Compound & Space group & Case & expt. & Method & Result \\
\hline
PbIn26N27 & F-43m, no. 216 & - & - & r²SCANh & ρ 7.05 g/cm³; energy above the lowest-energy combination of other phases 48 meV per atom \\
HgIn2O4 & Fd-3m & - & - & DFT (r2SCAN) & ρ 8.21 g/cm³; energy above the lowest-energy combination of other phases 23 meV per atom; cohesion energy 3.77 eV/atom \\
Zn$_2$CaP$_2$ & P$\bar{3}$m1 & - & - & r²SCAN+rVV10 & ρ 4.11 g/cm³; energy above the lowest-energy combination of other phases -105 meV per atom; cohesion energy 3.38 eV/atom \\
delta′-strontium metasilicate & - & - & SrSiO3 (hexagonal SrSiO3): density = 3.65 g/cm³ (single crystal) & DFT (r2SCAN) & ρ 3.98 g/cm³; energy above the lowest-energy combination of other phases 26 meV per atom; cohesion energy 6.24 eV/atom \\
SnNaSbTe$_3$ & P3m1 & - & - & r²SCAN+rVV10 & ρ 5.68 g/cm³; energy above the lowest-energy combination of other phases 0 meV per atom; cohesion energy 2.93 eV/atom \\
CoLiAs & P4/nmm & - & - & r²SCAN+rVV10 & ρ 5.64 g/cm³; energy above the lowest-energy combination of other phases 9 meV per atom; cohesion energy 3.68 eV/atom; density of states at the Fermi level 0.59 per eV per atom \\
Ti2SnO5 & P21/m & - & - & DFT (r2SCAN) & ρ 4.37 g/cm³; energy above the lowest-energy combination of other phases 102 meV per atom; cohesion energy 6.10 eV/atom \\
PtSi29N40 & P1 & - & - & DFT (r2SCAN) & ρ 3.56 g/cm³; energy above the lowest-energy combination of other phases 83 meV per atom; cohesion energy 5.91 eV/atom \\
manganese gallium nitride & Pm$\bar{3}$m & - & - & DFT (r2SCAN) & ρ 6.50 g/cm³; energy above the lowest-energy combination of other phases -16 meV per atom; cohesion energy 3.87 eV/atom; density of states at the Fermi level 0.53 per eV per atom \\
C3S & P6$_3$mc & - & Ca3SiO5 (phase not stated): density = 3.16 g/cm³ & DFT (r2SCAN) & ρ 3.10 g/cm³; energy above the lowest-energy combination of other phases 28 meV per atom; cohesion energy 6.07 eV/atom \\
Cd$_2$SiS$_4$ & I$\bar{4}$ & - & - & r²SCAN+rVV10 & ρ 3.99 g/cm³; energy above the lowest-energy combination of other phases 19 meV per atom; cohesion energy 3.60 eV/atom \\
BiGaCs & P4/nmm & - & - & r²SCAN+rVV10 & ρ 6.06 g/cm³; energy above the lowest-energy combination of other phases 48 meV per atom; cohesion energy 2.48 eV/atom; density of states at the Fermi level 0.29 per eV per atom \\
TaBaRbS$_4$ & Pnma & - & - & DFT (r2SCAN) & ρ 4.21 g/cm³; energy above the lowest-energy combination of other phases -40 meV per atom; cohesion energy 4.96 eV/atom \\
Pr$_3$CBr$_5$ & P$\bar{1}$ & - & - & r²SCAN+rVV10 & ρ 4.99 g/cm³; energy above the lowest-energy combination of other phases -5 meV per atom \\
Bi$_2$SrTe$_4$ & R$\bar{3}$m & - & - & r²SCAN+rVV10 & ρ 6.72 g/cm³; energy above the lowest-energy combination of other phases 41 meV per atom; cohesion energy 3.15 eV/atom \\
Ru$_6$Sc$_5$Np & Cmmm & - & - & DFT (r2SCAN) & ρ 8.87 g/cm³; energy above the lowest-energy combination of other phases -42 meV per atom; cohesion energy 5.79 eV/atom; density of states at the Fermi level 0.51 per eV per atom \\
Zn$_2$Pd$_{30}$Th$_8$N & P4/mmm & no spin & - & DFT (r2SCAN) & ρ 12.04 g/cm³; cohesion energy 5.08 eV/atom; density of states at the Fermi level 0.24 per eV per atom \\
Fe$_7$Li$_5$O$_{12}$ & C2 & - & - & r²SCAN+U & ρ 4.70 g/cm³; energy above the lowest-energy combination of other phases 22 meV per atom \\
Be$_2$Rh$_3$La & P6/mmm & - & - & DFT (r2SCAN) & ρ 8.79 g/cm³; cohesion energy 5.34 eV/atom; density of states at the Fermi level 0.424 per eV per atom \\
caesium hexafluorohafnate & P$\bar{3}$m1 & - & - & r²SCAN+rVV10 & ρ 5.48 g/cm³; energy above the lowest-energy combination of other phases -40 meV per atom; cohesion energy 5.27 eV/atom \\
PdMgTe & Pnma & - & - & DFT (r2SCAN) & ρ 6.67 g/cm³; energy above the lowest-energy combination of other phases 107 meV per atom; cohesion energy 3.37 eV/atom \\
CuPdSr & Pnma & - & - & DFT (r2SCAN) & ρ 6.75 g/cm³; energy above the lowest-energy combination of other phases 66 meV per atom; cohesion energy 3.60 eV/atom; density of states at the Fermi level 0.36 per eV per atom \\
orthorhombic CaVO3 & Pnma & - & density = 4.291 g/cm³ (perovskite type, X-ray cell volume) & DFT (r2SCAN) & ρ 4.33 g/cm³; energy above the lowest-energy combination of other phases -15 meV per atom; cohesion energy 6.08 eV/atom; density of states at the Fermi level 0.31 per eV per atom \\
NdIrIn2 & Cmcm & - & - & r²SCAN+rVV10 & ρ 10.47 g/cm³; energy above the lowest-energy combination of other phases -12 meV per atom; density of states at the Fermi level 0.61 per eV per atom \\
Ti$_3$Hf$_2$Ge$_4$ & Pnma & - & - & DFT (r2SCAN) & ρ 8.71 g/cm³; energy above the lowest-energy combination of other phases -62 meV per atom; cohesion energy 5.52 eV/atom; density of states at the Fermi level 0.51 per eV per atom \\
NiSc$_2$Si & P2$_1$/m & - & - & r²SCAN+rVV10 & ρ 4.23 g/cm³; energy above the lowest-energy combination of other phases 40 meV per atom; cohesion energy 5.25 eV/atom; density of states at the Fermi level 0.19 per eV per atom \\
Ru2Ir & I4/mmm & - & - & DFT (r2SCAN) & ρ 15.88 g/cm³; energy above the lowest-energy combination of other phases 71 meV per atom; cohesion energy 6.54 eV/atom; density of states at the Fermi level 0.86 per eV per atom \\
CuTa$_2$ & I4/mcm & - & - & DFT (r2SCAN) & ρ 14.86 g/cm³; energy above the lowest-energy combination of other phases 35 meV per atom; cohesion energy 6.57 eV/atom; density of states at the Fermi level 0.62 per eV per atom \\
Ta2Mo2C3 & C2/m & - & - & DFT-PBEsol & ρ 11.94 g/cm³; energy above the lowest-energy combination of other phases 39 meV per atom; density of states at the Fermi level 0.41 per eV per atom \\
PrZr6Sb7O24 & P1, no. 1 & - & - & DFT (r2SCAN) & ρ 5.57 g/cm³; energy above the lowest-energy combination of other phases 110 meV per atom \\
Nb$_2$Ca$_3$O$_8$ & R$\bar{3}$m & - & Nb2Ca3O8 (phase not stated): density = 4.23 g/cm³ & DFT (r2SCAN) & ρ 3.69 g/cm³; energy above the lowest-energy combination of other phases 78 meV per atom; cohesion energy 6.37 eV/atom \\
CrMn$_3$S$_6$ & R$\bar{3}$ & - & - & DFT (r2SCAN) & ρ 3.72 g/cm³; energy above the lowest-energy combination of other phases 72 meV per atom; cohesion energy 3.98 eV/atom; density of states at the Fermi level 0.36 per eV per atom \\